First-principles data

With PBEsol with a finer k-mesh on r2SCAN+rVV10 geometries, we obtain for a shorted capacitor of polar (Pca21) ZrO2 (001) between Ti-ended TiN(111) electrodes (8 cation planes thick, rock-salt TiN strained to fit the film, abrupt single-domain model, polarization counted from cubic fluorite) (remark: the same calculation in HSE06 missed its lab check; a band edge is near the Fermi level in r2SCAN+rVV10, so carriers may spill into the film; electrons in the film probably pin an interface's barrier) an electron Schottky barrier height with polarization pointing toward the interface of 0.26 eV.
Calculations on a shorted capacitor of polar (Pca21) Hf0.5Zr0.5O2 (001) between Ti-ended TiN(111) electrodes (8 cation planes thick, ordered alloy, rock-salt TiN strained to fit the film, abrupt single-domain model, polarization counted from cubic fluorite, with Pt in place of the metal of the electrode's first plane at its top interface, polarized toward the top interface) with LDA on r2SCAN+rVV10 geometries (remark: the same calculation in HSE06 missed its lab check; an electrode reconstructed) yield an electron barrier Φ_e at the interface with negative bound polarization charge of 0.90 eV, an electron Schottky barrier height with polarization pointing toward the interface of 2.45 eV, a hole Schottky barrier height with polarization pointing away from the interface of 3.13 eV and a depth of the valence-band maximum below the electrode Fermi level (P toward the interface) of 1.58 eV.